HSE06 at r2SCAN's lattice predicts that a Ge$_{Y}$-N$_{O}$ pair in C-type yttrium oxide (q = +1, point group C1) has a N-Ge bond distance at the defect site of 1.864 Å.

detailed balance with unit sticking on optB88-vdW//rev-vdW-DF2 predicts that SiFI3 adsorbed on Si/Ti-terminated C54-TiSi2(131) (axes a < b < c) (remark: the same calculation in rev-vdW-DF2 missed its lab check on binding energies; an adsorbate has partly split; close to its periodic image, so may depend on the cell's size; some starts fell apart, so it may be short-lived) has a log10 of the thermal desorption rate constant k$_{des}$ in s⁻¹ at 200 °C of -11.3, a log10 of the thermal desorption rate constant k$_{des}$ in s⁻¹ at 300 °C of -6.5 and a log10 of the thermal desorption rate constant k$_{des}$ in s⁻¹ at 400 °C of -3.1.